DFT results

anti-CdI2-type dititanium oxide, nitrogen-on-oxygen substitution, with 5.56% nitrogen by SOGGA → DOS near E_F (about ±0.4 eV) 0.435 states/eV per atom